BeCdS₂ (I4̄2d, tetragonal) by r2SCAN meta-GGA → heat of formation -0.98 eV atom⁻¹
VFeSi₂O₆ (P2₁/c, monoclinic) by r2SCAN+U → heat of formation -2.62 eV atom⁻¹
Co3Ni2Pt (C2) by r2SCAN meta-GGA → heat of formation -0.05 eV atom⁻¹
PdHoSb (Pnma, orthorhombic) by r2SCAN meta-GGA → heat of formation -1.16 eV atom⁻¹
HfCaN₂ (P4/nmm, tetragonal) by r2SCAN meta-GGA → heat of formation -1.62 eV atom⁻¹
C54 NbSi2 (Fddd) by r2SCAN meta-GGA → heat of formation -0.51 eV atom⁻¹; vs measured: NbSi2 (P6222): formation enthalpy = -138 kJ/mol (298 K)
Bi₄NaS₇ (P3̄m1, trigonal) by r2SCAN+rVV10 → heat of formation -0.49 eV atom⁻¹
Ti₂ZrO₆ (Pnma, orthorhombic) by HSE06 hybrid DFT → heat of formation -3.32 eV atom⁻¹